Calculated properties

fluorinated wurtzite ZnO(10-10), with 11.9 F per nm², reaction Zn* + 2 F* + 2 CH3OH(g) → Zn vacancy + Zn(OCH3)2(g) + 2 HF(g) at a top Zn atom (originally bonded to 4 F and 1 O), 1.34 nm² cell | RPBE//r2SCAN+rVV10 (remark: r2SCAN+rVV10 missed its lab check on which materials etch; the surface is metastable, as it has a lower form) | overall reaction energy per atom removed 2.24 eV
MgF2 bulk [P42/mnm], etch reaction MgF2(s) + PMe3(g) → MgF2(PMe3)(g) | HSE06-D3(BJ)//r2SCAN+rVV10 (remark: only r2SCAN+rVV10 has a lab check's verdict) | overall reaction energy per atom removed 3.11 eV
InF3(01-12) facet, reaction In* + 3 F* + 2 pyridine(g) → In vacancy + InF3(py)2(g) (py = pyridine) at a top In atom (originally bonded to 6 F), 1.17 nm² supercell | rev-vdW-DF2//r2SCAN+rVV10 (remark: not checked against measurements) | overall reaction energy per atom removed 1.74 eV
ScF3(100), fivefold site, reaction Sc* + 3 F* + 2 CH3OH(g) → Sc vacancy + ScF(OCH3)2(g) + 2 HF(g) at a top Sc atom (originally bonded to 5 F), 1.62 nm² supercell | HSE06-D3(BJ)//r2SCAN+rVV10 (remark: r2SCAN+rVV10 missed its lab check on which materials etch; the vacancy's form may be peculiar to r2SCAN+rVV10) | overall reaction energy per atom removed 6.80 eV
bulk HfF4 [C2/c], etch reaction HfF4(s) + 2 pyridine(g) → HfF4(py)2(g) (py = pyridine) | RPBE//r2SCAN+rVV10 (remark: only r2SCAN+rVV10 has a lab check's verdict) | overall reaction energy per atom removed -0.69 eV
GaF3(01-12) at its fivefold site, reaction Ga* + 3 F* + C2H6(g) → Ga vacancy + GaF2(C2H5)(g) + HF(g) at a top Ga atom (originally bonded to 5 F), 2.01 nm² cell | r2SCAN+rVV10 (remark: this method missed its lab check on which materials etch) | overall reaction energy per atom removed 5.35 eV
bulk ZnF2 [P42/mnm], etch reaction ZnF2(s) + 2 CH4(g) → Zn(CH3)2(g) + 2 HF(g) | HSE06-D3(BJ)//r2SCAN+rVV10 (remark: only r2SCAN+rVV10 has a lab check's verdict) | overall reaction energy per atom removed 4.20 eV
bulk HfF4 [C2/c], etch reaction HfF4(s) + CF3COOH(g) → HfF3(CF3COO)(g) + HF(g) | ωB97M-V//r2SCAN+rVV10 (remark: only r2SCAN+rVV10 has a lab check's verdict) | overall reaction energy per atom removed 3.00 eV
MgCl2 bulk [R-3m], etch reaction MgCl2(s) + 2 CH3OH(g) → Mg(OCH3)2(g) + 2 HCl(g) | ωB97M-V//r2SCAN+rVV10 (remark: only r2SCAN+rVV10 has a lab check's verdict) | overall reaction energy per atom removed 4.46 eV
surface-fluorinated monoclinic ZrO2(-111) (F coverage: 18.0 atoms/nm²), reaction Zr* + 4 F* + 2 HNMe2(g) → Zr vacancy + ZrF2(NMe2)2(g) + 2 HF(g) at a top Zr atom (originally bonded to already come out onto the surface, 6.4 Å from its site, and has 6 F), surface: rebuilt, cell area: 1.33 nm² | HSE06-D3(BJ)//r2SCAN+rVV10 (remark: r2SCAN+rVV10 missed its lab check on which materials etch; the surface has many rebuilt forms, and lower ones may exist; the surface is metastable, as it has a lower form) | overall reaction energy per atom removed 4.65 eV
CuCl2(001) facet, reaction Cu* + 2 Cl* + 2 pyridine(g) → Cu vacancy + CuCl2(py)2(g) (py = pyridine) at a top Cu atom (originally bonded to 4 Cl), 1.67 nm² supercell | RPBE//r2SCAN+rVV10 (remark: not checked against measurements; a lower magnetic state may exist; its electronic state is in doubt) | overall reaction energy per atom removed 0.04 eV
amorphous Al2O3 with 7.2 F per nm², reaction Al* + 3 F* + HBr(g) → Al vacancy + AlF2Br(g) + HF(g) at a top Al atom (originally bonded to 2 O and 2 F), 1.11 nm² cell | r2SCAN+rVV10 (remark: this method missed its lab check on which materials etch; one patch of a glass that a learned potential made; the surface is metastable, as it has a lower form) | overall reaction energy per atom removed 3.54 eV
fluorinated β-Ga2O3 (010) surface with an F coverage of 11.6 nm⁻², reaction Ga* + 3 F* + 2 SiCl4(g) → Ga vacancy + GaFCl2(g) + 2 SiFCl3(g) at a top Ga atom (originally bonded to 3 F and 2 O), 1.37 nm² supercell | rev-vdW-DF2//r2SCAN+rVV10 (remark: r2SCAN+rVV10 missed its lab check on which materials etch; the surface is metastable, as it has a lower form) | overall reaction energy per atom removed 2.25 eV
NiCl2 bulk [R-3m], etch reaction NiCl2(s) + CH3CN(g) → NiCl2(CH3CN)(g) | ωB97M-V//r2SCAN+rVV10 (remark: only r2SCAN+rVV10 has a lab check's verdict) | overall reaction energy per atom removed 1.70 eV
CoO bulk [Fm-3m], etch reaction CoO(s) + 2 HCOOH(g) → Co(HCOO)2(g) + H2O(g) | rev-vdW-DF2//r2SCAN+rVV10 (remark: only r2SCAN+rVV10 has a lab check's verdict) | overall reaction energy per atom removed 1.00 eV
Co(0001) + adatom, reaction Co* + 2 Hacac(g) → Co(acac)2(g) + H2(g) at the added Co atom (originally bonded to 3 Co), 1.31 nm² supercell | rev-vdW-DF2//r2SCAN+rVV10 (remark: not checked against measurements; another spin state is close in energy) | overall reaction energy per atom removed 0.07 eV